Simulation summary

Ba incorporated on the Al sublattice (BaAl) in CuAu-I Ga0.5Al0.5As (ordered phase of the alloy) was studied in r²SCAN with HSE06 band edges + a polaron self-interaction correction (remark: may be too deep; this method missed its lab check), where its transition level above valence band (0/-1) equals 0.88 eV and its transition level below conduction band (0/-1) equals 0.97 eV.
Within rev-vdW-DF2, single-layer PtSe2 stacked on polar single-layer CuBiP2Se6 (√3×√3 supercell stacked on 1×1 with a 30° rotation, lattice mismatch taken up by the polar layer, whose dipole points towards the PtSe2 on its side with Cu) (remark: not checked against measurements) is found to have a conduction band edge of PtSe2 relative to the vacuum below the polar layer of -4.686 eV.
Within hybrid DFT (HSE06), Al incorporated on the Si sublattice paired with Al incorporated on the Si sublattice (AlSi–AlSi) in 4H-SiC (both on k sites of Si, spin moment 2 μB in charge state 0 and 1 μB in charge state -1, metastable in charge state -1) (remark: the spin is unsure) is found to have a mass-weighted displacement ΔQ between the charge states (0/-1) of 0.34 amu^½ Å and a largest displacement of an atom between the charge states (0/-1) of 0.03 Å.
Within r²SCAN on r²SCAN+rVV10 geometries, one N2 molecule in a-ZrSiO4 (most stable location in one simulation box, center-to-nearest-atom distance in undisturbed glass: 2.71 Å, shortest contact: N···Zr 2.51 Å) (remark: not checked against measurements; a learned potential made the glass; bonds of the glass change) is found to have a solution energy (from the free gas, negative if bound) of 0.09 eV.
the elementary step Hf(NH3)F2* → Hf(NH2)F2* + H* at the Hf/N-terminated (100) surface of HfN was studied in RPBE//rev-vdW-DF2 (remark: this method puts whole depositions too far uphill), where its reaction energy (each species adsorbed separately) equals -1.03 eV.
the HfF3 + GeH3F abstraction channel of the gas-phase HfF4 + GeH3 reaction was studied in CCSD(T)//ωB97X-D3(BJ) (remark: the same calculation in ωB97M-V missed its lab check on activation energies; the saddle lies below the separated products; strong spin-orbit coupling is left out; its basis overbinds saddles with such heavy atoms, so the barrier is probably too low), where its activation enthalpy at 298 K (from separated reactants, doublet path) equals 92.1 kJ/mol.
An interstitial H atom paired with In incorporated on the Hf sublattice (H_i–In_Hf) in monoclinic HfO2 (total spin moment of 1 μB in the -1 charge state and 0 μB in the -2 charge state, with a metastable structure in the -1 charge state) was studied in HSE06 + one-dimensional multiphonon theory (remark: one charge is never the lowest (negative U); the pair isn't bound at some charges; the host also self-traps holes; other routes probably dominate; depends on where the coupling is taken; such values missed their lab check badly, and real capture can be far faster), where its direct multiphonon capture cross-section at 300 K (hole capture at charge -2) equals 2.2e-16 cm², its direct multiphonon capture cross-section at 150 K (hole capture at charge -2) equals 1.2e-16 cm², its direct multiphonon capture cross-section at 450 K (hole capture at charge -2) equals 5.9e-16 cm², its direct multiphonon capture coefficient at 300 K (hole capture at charge -2) equals 1.5e-09 cm³/s and its activation energy of the capture cross-section near 300 K (hole capture at charge -2) equals 0.05 eV.
Within DFT (r2SCAN), an O atom (bonded to 3 Ga at 1.83 to 1.89 Å) (the 3rd highest in coupling of 3 such) in amorphous Ga2O3 (sample 6, generated by quenching, no defect introduced) (remark: such values missed their lab check; a learned potential made the glass) is found to have a quadrupole coupling C_Q of ¹⁷O of 5.99 MHz and a field-gradient asymmetry η of 0.43.